Calculations on a substrate-free Hf0.5Zr0.5O2 film 7 cation layers thick, cut parallel to the (110) plane of the tetragonal P42/nmc crystal (indexing cell: 3.6 × 3.6 × 5.2 Å, cation order: alternating Hf/Zr planes, adsorbates: none) with r2SCAN+rVV10 (remark: not checked against measurements; the film left that phase as it relaxed, and what it became depends on the search) yield a mean bond length of O bound to 4 cations (at the face with the higher vacuum level) of 2.24 Å and a mean Bader charge of O bound to 4 cations (at the face with the higher vacuum level) of -1.37 e.
Calculations on a substrate-free film of 5 cation planes cleaved parallel to (111) from a rhombohedral HfO2 crystal (R3) (indexed on a 5.1 × 5.1 × 5.1 Å cell, with 2 × (O replaced by 2 F) on each face per 44 Å² cell, faces named by its polarization as cut) with r2SCAN+rVV10 (remark: not checked against measurements; the film left that phase as it relaxed, and what it became depends on the search) yield a mean bond length of O bound to 4 cations (at the polarization's positive face) of 2.23 Å and a mean Bader charge of O bound to 4 cations (at the polarization's positive face) of -1.35 e.